First-principles data

tetragonal TaNb$_2$Al (space group P4/mmm), Mo$_{Ta}$, 1 out of 8 / r2SCAN meta-GGA / lattice constant a 3.385 Å / unit-cell parameter c 6.057 Å / doped-site bond distance d$_{avg}$, averaged over the 14 nearest neighbours 3.013 Å / relative change in mean atomic volume -0.418 %
monoclinic Pb$_6$SSe$_3$Te$_2$ (space group C2/m), Cl$_{Se}$ (site 2 of 2), doped with 11.1% chlorine / r2SCAN meta-GGA / lattice constant a 7.684 Å / b 13.37 Å / unit-cell parameter c 7.726 Å / doped-site bond distance d$_{avg}$, averaged over the 6 nearest neighbours 3.226 Å / relative change in mean atomic volume 0.904 %
trigonal GaAl$_2$BP$_4$ (space group P3m1) / r2SCAN meta-GGA / lattice constant a 3.695 Å / unit-cell parameter c 12.34 Å
cubic RuPdZnGa (space group F$\bar{4}$3m) / r2SCAN meta-GGA / lattice constant a 6.020 Å / calculated density 10.43 g/cm³ / average nearest-neighbour interatomic distance 2.607 Å / minimum atomic pair distance r$_{min}$ 2.607 Å
orthorhombic NbWS$_3$Te (space group Pmm2), Sb$_{W}$ (10-fold site), 1 out of 4 / r²SCAN+rVV10 / lattice constant a 3.321 Å / b 13.41 Å / unit-cell parameter c 5.794 Å / doped-site bond distance d$_{avg}$, averaged over the 2 nearest neighbours 2.513 Å / relative change in mean atomic volume 3.107 %
monoclinic Cu$_2$HgBr$_3$I (space group Cm) / r2SCAN meta-GGA / lattice constant a 8.122 Å / b 8.188 Å / unit-cell parameter c 7.214 Å
cubic MgZrIrIn (space group F$\bar{4}$3m), Hg$_{In}$, 1 out of 8 / r2SCAN meta-GGA / lattice constant a 6.598 Å / doped-site bond distance d$_{avg}$, averaged over the 8 nearest neighbours 2.857 Å / relative change in mean atomic volume 0.040 %
V$_4$Mo, film, in (0001) orientation,, slab thickness ca. 9 Å, Miller indices {111} referred to the underlying cubic lattice / DFT (PBEsol) / lattice constant a 4.222 Å / average nearest-neighbour interatomic distance 2.427 Å / thickness t measured between outermost atomic centres 7.228 Å
Zr3RhNi2Ga3 (space group P-62m) / r2SCAN meta-GGA / lattice constant a 7.001 Å / unit-cell parameter c 3.403 Å / calculated density 8.082 g/cm³ / average nearest-neighbour interatomic distance 2.621 Å / minimum atomic pair distance r$_{min}$ 2.565 Å
rhombohedral Cd$_3$Hg$_2$Zn$_2$S$_7$ (space group R3m), P$_{S}$ (next to 3 Cd and 1 Hg), doped with 3.57% phosphorus / r2SCAN meta-GGA / lattice constant a 4.042 Å / unit-cell parameter c 70.66 Å / doped-site bond distance d$_{avg}$, averaged over the 4 nearest neighbours 2.466 Å / relative change in mean atomic volume -0.152 %
orthorhombic MgHfPt$_2$Bi$_2$ (space group Fdd2) / r2SCAN meta-GGA / lattice constant a 9.161 Å / b 9.165 Å / unit-cell parameter c 12.98 Å
rhombohedral SrBi$_2$Al$_2$O$_7$ (space group R32), Pb$_{Bi}$, 1 out of 8 / HSE06 hybrid DFT / lattice constant a 5.452 Å / unit-cell parameter c 23.49 Å / doped-site bond distance d$_{avg}$, averaged over the 3 nearest neighbours 2.088 Å / relative change in mean atomic volume 0.552 %
tetragonal Sr$_2$FeO$_3$F (space group I4mm) / r2SCAN meta-GGA / lattice constant a 3.854 Å / unit-cell parameter c 13.04 Å
rhombohedral Ga$_4$AlP$_3$As$_2$ (space group R3m) / r2SCAN meta-GGA / lattice constant a 3.919 Å / unit-cell parameter c 47.98 Å
trigonal Ba$_3$HfSn$_2$O$_9$ (space group P$\bar{3}$m1), Bi$_{Sn}$, doped with 16.7% bismuth / r2SCAN meta-GGA / lattice constant a 5.904 Å / unit-cell parameter c 7.229 Å / doped-site bond distance d$_{avg}$, averaged over the 6 nearest neighbours 2.182 Å / relative change in mean atomic volume 2.087 %
monoclinic Ir$_5$Au (space group P2/m) / r2SCAN meta-GGA / lattice constant a 3.890 Å / b 3.884 Å / unit-cell parameter c 6.193 Å / calculated density 21.65 g/cm³ / average nearest-neighbour interatomic distance 2.687 Å / mean separation ⟨d⟩ between gold and its 12 closest neighbors 2.788 Å